formula & functional & remark & result \\
\hline
reaction SiOI(g) → SiI(g) + O(g) & ωB97M-V//ωB97X-D3(BJ) & not checked against measurements & bond dissociation energy (BDE) at 0 K 5.62 eV \\
the gas-phase dissociative ionization e⁻ + ZnCl(NMe2) → ZnCl⁺ + NMe2 + 2 e⁻ & r2SCAN-D4//ωB97X-D3(BJ) & not checked against measurements & reaction threshold energy from thermochemistry at 0 K 11.74 eV \\